When an In atom (neighbours O at 2.08, 2.11, 2.16, 2.18 and 2.23 Å; nearest metal In at 3.30 Å; 2.34 Å from the defect) at an O vacancy (charge +1; the missing O was bonded to 4 In; nearest metals In at 2.2 Å, In at 2.3 Å, In at 2.4 Å, In at 2.5 Å and In at 3.2 Å) in In-Ga-Zn oxide (amorphous, 4:2:3 metal atomic ratio) is calculated with HSE06 on r2SCAN geometries (remark: not checked against measurements; a learned potential made the glass; it may ionize in a larger cell; this method's Ga and In couplings were 30 to 70% too small in two measured radicals; the isotropic part lacks core polarization; this form is never the stable one in HSE06), the isotropic part of the ¹¹⁵In hyperfine tensor is 506 MHz, the principal value of A(¹¹⁵In) with the smallest magnitude is 493 MHz, the intermediate-magnitude principal value of the ¹¹⁵In hyperfine tensor is 494 MHz and the largest-magnitude eigenvalue of the In-115 hyperfine matrix is 531 MHz. When the second reaction intermediate of Si–N bond cleavage by H2O, assisted by NH3, in the Si(NH2)3-NH2 cluster model of silicon nitride in water (3 further explicit waters, etchant at 1 mol/L, associative path; at this point: adduct) is calculated with ωB97M-V/SMD//B3LYP-D4, the Si-N Wiberg bond order (bond to the leaving group) is 0.69, the partial charge on the central Si from IAO population analysis is 1.71 e, the IAO partial charge of the leaving nitrogen atom is -1.00 e and the Wiberg bond order of the new Si–O bond is 0.58. We ran RPBE//rev-vdW-DF2 on SiCl3N(CH3)2* → N(CH3)2* + SiCl3* on Si-terminated IrSi(011) (b < a < c) (remark: not checked against measurements) and found that its reaction energy for separately adsorbed reactants and products is -1.11 eV. When W(CO)4 adsorbed on Si-terminated tetragonal WSi2(112) is calculated with rev-vdW-DF2, the q_Bader(ads) is -1.81 e, the ΔΦ_ads at an area of 1.24 nm² per adsorbate is 0.30 eV and the highest unscaled harmonic adsorbate frequency ω_max is 1996 cm^-1. We ran harmonic transition-state theory on r2SCAN+rVV10//rev-vdW-DF2 on the reaction Rh(chd)* → Rh* + chd* on Rh(111) (chd: 1,3-cyclohexadiene) (remark: the same calculation in rev-vdW-DF2 missed its lab check on barriers; DFT didn't follow the whole path; the slab's lower magnetic state isn't used) and found that its base-10 logarithm of the forward reaction rate constant in s⁻¹ at 200 °C is 5.3, its base-10 logarithm of the forward reaction rate constant in s⁻¹ at 300 °C is 6.5, its base-10 logarithm of the forward reaction rate constant in s⁻¹ at 400 °C is 7.4 and its log₁₀(k_−1/s⁻¹), reverse step, per site with θ = 1 for each reacting adsorbate, T = 300 °C is 7.6. We ran r2SCAN on a P_Si center in zircon-type ZrSiO4 (charge +1, atom: Si with 4 O at 1.62 to 1.63 Å, 3.6 Å from the defect) and found that its Si Bader charge q (ground state) is 3.19 e and its Δq_Bader(Si) relative to the pristine bulk is 0.00 e. When an anatase TiO2 supercell of 16 formula units with 1 Ti replaced by Pb and 1 O vacancy (lowest arrangement found, stress-free, space group Pm, the ideal anatase cell's axes a ≤ b, single domain at 0 K and fixed strain) is calculated with r2SCAN+rVV10 with PBEsol's Born charges and ε∞ (remark: this method missed its lab check; functionals disagree over twofold along one direction; the cell is polar, so this may be a frozen ferroelectric's response), the orientationally averaged static dielectric constant is 54.5, the static dielectric constant along a is 46.6, the b-axis static dielectric constant is 90.7 and the static permittivity εc is 26.3. We ran rev-vdW-DF2//r2SCAN+rVV10 on the reaction [C5H14NSi]* + Ru(EtCp)2 → EtCp* + [C5H14NSi]Ru(EtCp)* (Ru(EtCp)2 = bis(ethylcyclopentadienyl)ruthenium) at a full inhibitor layer of (dimethylamino)trimethylsilane (bound by SiMe3(NMe2) → SiC5H14N* + ½ H2; 2.0 per nm²) on Mo(110) (clean surface) (1.54 nm² surface unit cell) (remark: not checked against measurements; from a constrained structure, not a true saddle) and found that its transition-state energy relative to the separated reactants is 3.85 eV and its reaction barrier from the adsorbed state is 4.51 eV. When the reaction N-H* + WF6 → N-WF5* + HF at a full inhibitor layer of acetylacetone (enol) (bound by Hacac + NH2* → C5H7O2* + NH3; 3.4 per nm²), less one molecule per cell, on a-Si3N4 with an areal density of 4.3 per nm² for NH2 and 4.3 per nm² for NH (1.16 nm² surface unit cell) is calculated with r2SCAN+rVV10 (remark: not checked against measurements; its edge-sharing tetrahedra may be unusually reactive; one patch of a glass that a learned potential made; the slab has a lower form), the reaction energy from the separated reactants to the adsorbed products is 0.92 eV and the overall energy change of reaction from isolated reactants to isolated products is 1.24 eV. When Bi6 cluster adsorbed on Si(111) with 1 ML H (H to top Si atom ratio of 1:1) (most stable configuration found, no reaction with the surface) is calculated with r2SCAN+rVV10 (remark: this method missed its lab check), the average binding energy per atom of the supported cluster, free-atom reference (positive = bound) is 2.04 eV, the reaction energy for dissociation into adsorbed fragments of 4 and 2 atoms is 1.50 eV and the reaction energy for dissociation into adsorbed fragments of 3 and 3 atoms is 2.62 eV. When gaseous Cu(acac)(N2) (name: (acetylacetonato)(dinitrogen)copper) is calculated with binary-encounter-Bethe (BEB) theory on Hartree-Fock orbitals with an ωB97M-V threshold (remark: not checked against measurements; Hartree-Fock's electronic state may differ from DFT's), the total electron ionization cross section at 10 eV is 0.360 Å², the total electron ionization cross section at 12 eV is 0.840 Å², the total electron ionization cross section at 15 eV is 1.89 Å², the total electron ionization cross section at 20 eV is 4.94 Å², the total electron ionization cross section at 30 eV is 10.5 Å² and the total electron ionization cross section at 50 eV is 16.2 Å². We ran HSE06 (relaxed in HSE06) on an interstitial H2 molecule in amorphous Ga-Zn oxide (Ga:Zn = 5:1) (mean over sites beside voids) (remark: a learned potential made the glass; not checked against measurements) and found that its lowest single-hop barrier for H2 dissociation into a metal-bound H and a hydroxyl in charge state 0 is 0.87 eV and its E_mig of the lowest-barrier single jump of H2 at q = 0 is 0.89 eV.